Calculated properties

Crystal  Space group  Case  Functional  Result
SrCaMg2  C2/m  -  TM  N(E) within ~0.4 eV of EF 0.860 states/eV per atom
Ga2S5  I4/m  -  PET-MAD-S 1.6+D3(BJ) (machine-learned potential)  softest optical mode frequency at q = 0 (negative if unstable) 69.85 cm^-1
ZrSSe  P-3m1  same cell size and shape as PtSSe  r²SCAN+D3(BJ)  mean NN distance 2.540 angstrom; average distance from the Zr site to its 6 nearest neighbors 2.562 angstrom
Pt2Te2SeS  Pm  -  HSE06 hybrid DFT  N(E) within ~0.2 eV of EF 0.136 states/eV per atom
HfZrSnS6  R3  P = 2 GPa  HSE06+D3(BJ)  softest optical mode frequency at q = 0 (negative if unstable) 55.26 cm^-1
Ca4AlAs  P4/mmm  -  DFT-LDA  N(E) within ~0.2 eV of EF 0.408 states/eV per atom
Na2Li2SSe  P4mm  -  evGW0@r²SCAN  calculated energy gap 4.84 eV
CaZn2WO6  R3  -  GGA-PBEsol  static k value 20.9
HfPd2Cu  I4/mmm  -  rev-vdW-DF2  N(E) within ~0.2 eV of EF 0.379 states/eV per atom; mean carrier speed at the Fermi energy 5.384 10⁵ m/s
Hf2Nb2In  I4/mmm  -  HISS  calculated energy gap 0.00 eV
HfNbMo  Imma  -  GGA-PBEsol  room-temperature resistivity 20.1 μΩ-cm
In4AlAs5  I-4  -  mBEEF  calculated energy gap 0.51 eV